Computed values

[DD-r2SCAN] cubic GaAs, Ag_Ga, total magnetic moment 1 μB for q = -1 and 0 μB for q = -2: transition level ε(-1/-2) measured from the VBM = 0.62 eV, transition level ε(-1/-2) measured down from the CBM = 0.73 eV; vs measured: GaAs (F-43m): defect level above the valence band 0.238 eV (for Ag, acceptor, second of two levels)
[DD-r2SCAN] 3C-SiC, Si_C, total magnetic moment 1 μB for q = +1 and 0 μB for q = 0: transition level ε(+1/0) measured from the VBM = 0.47 eV, donor ionization energy (+1/0) = 2.14 eV
[r2SCAN with HSE06 band edges] HfSiO4 (I41/amd), Nb_Si (remark: less sure for a partly filled d or f shell; an unsure finite-size correction; the carriers may be the host's own; a charge may not be stable; the host's gap may be too narrow; this method missed its lab check): transition level ε(-4/-5) measured from the VBM = 6.88 eV, transition level ε(-4/-5) measured down from the CBM = 0.37 eV
[DD-r2SCAN] zincite (ZnO), Cu_Zn–V_O complex, total magnetic moment 1 μB for q = +2 and 0 μB for q = +1: transition level ε(+2/+1) measured from the VBM = 2.21 eV, transition level ε(+2/+1) measured down from the CBM = 1.14 eV
[G0W0 from r2SCAN + r2SCAN relaxation energies] InAl3P4 (P-43m), Bi on In's site, an ordered alloy (remark: spin-orbit coupling matters here, and is left out; the host's gap may be too narrow; not converged with the cell's size; not checked against measurements): transition level ε(+2/+1) measured from the VBM = 0.77 eV, transition level ε(+1/0) measured from the VBM = 1.34 eV
[r2SCAN with HSE06 band edges] HfZrO4 (P21), Rh on Hf's site, an ordered alloy (remark: less sure for a partly filled d or f shell; an unsure finite-size correction; the host's gap may be too narrow): transition level ε(-3/-5) measured from the VBM = 4.66 eV, transition level ε(-3/-5) measured down from the CBM = 1.05 eV
[hybrid DFT (HSE06)] Zn4SeS3 (P-43m), Mo_Zn, chemically ordered alloy (remark: less sure for a partly filled d or f shell; the host's gap may be too narrow): transition level ε(+2/+1) measured from the VBM = 1.03 eV, transition level ε(+2/+1) measured down from the CBM = 2.01 eV, transition level ε(+1/0) measured from the VBM = 1.77 eV, donor ionization energy (+1/0) = 1.26 eV, acceptor ionization energy (0/-1) = 2.62 eV, transition level ε(0/-1) measured down from the CBM = 0.41 eV
[DFT (r2SCAN)] wurtzite GaN (P63mc), Ge on Ga's site next to Mn on Ga's site, net spin 4 μB at charge +1 and 5 μB at charge 0 (remark: this method missed its lab check): transition level ε(+1/0) measured from the VBM = 1.02 eV, donor ionization energy (+1/0) = 1.35 eV
[HISS] beta-Si3N4, C_Si–Hf_Si complex, total magnetic moment 1 μB for q = -1 and 0 μB for q = -2 (remark: it has rearranged away from the named sites; this method missed its lab check): transition level ε(-1/-2) measured from the VBM = 4.53 eV, transition level ε(-1/-2) measured down from the CBM = 2.09 eV
[DFT (r2SCAN)] α-quartz SiO2 (P3221), Ge_Si–Mg_Si complex, energetically preferred configuration in each charge state (remark: its two charges lie on unlike sites or axes; not checked against measurements): acceptor ionization energy (0/-1) = 0.98 eV
[r2SCAN+rVV10+SOC] an adatom of Pd on free-standing monolayer GaS (remark: such values missed their lab check): transition level ε(+1/0) measured from the VBM = 0.26 eV, donor ionization energy (+1/0) = 2.54 eV, charge-state transition energy E(+1/0) on the absolute vacuum scale = -6.23 eV
[hybrid DFT (HSE06)] oxygen interstitial (O_i) in a-In-Ga-Zn-O with In:Ga:Zn = 1:4:1, site hosting a peroxo group at defect charge 0, one O having Ga neighbors at 1.92 and 1.95 Å, its partner Ga at 2.03 Å and Zn at 2.06 Å (remark: a learned potential made the glass; not checked against measurements, and a related check on crystals missed; one site in one model; includes a lasting rearrangement of the glass): transition level ε(0/-2) measured from the VBM = 1.82 eV
[hybrid DFT (HSE06)] Ge4Se3S (P-1), Re_Ge, at the 2i position of the ordered alloy, a site surrounded by 1 S and 2 Se atoms at 2.53 Å on average (remark: spin-orbit coupling matters here, and is left out; less sure for a partly filled d or f shell): transition level ε(+1/0) measured from the VBM = 0.26 eV, donor ionization energy (+1/0) = 1.20 eV, acceptor ionization energy (0/-1) = 0.65 eV, transition level ε(0/-1) measured down from the CBM = 0.82 eV
[hybrid DFT (HSE06)] ZrSiO4 (I41/amd), Fe on Si's site (remark: less sure for a partly filled d or f shell; the host's gap may be too narrow; this method missed its lab check): transition level ε(+1/0) measured from the VBM = 1.15 eV, donor ionization energy (+1/0) = 5.31 eV, acceptor ionization energy (0/-1) = 1.81 eV, transition level ε(0/-1) measured down from the CBM = 4.64 eV, transition level ε(-1/-2) measured from the VBM = 4.95 eV, transition level ε(-1/-2) measured down from the CBM = 1.51 eV
[r2SCAN with HSE06 band edges] luzonite Ga3AlAs4 (P-43m), Si on As's site, an ordered alloy (remark: may be too deep; only probably shallow; this method missed its lab check): acceptor ionization energy (0/-1) = 0.11 eV, transition level ε(0/-1) measured down from the CBM = 1.56 eV
[r2SCAN+rVV10 on r2SCAN geometries] an extra Sc atom in hydrogenated amorphous silicon carbide (SiC:H) with 42% H, mean over cells' lowest sites (remark: not checked against measurements; the glass is a bond-switching model; charge or spin leaves the guest in some cells): transition level ε(+1/0) measured from the VBM = 1.34 eV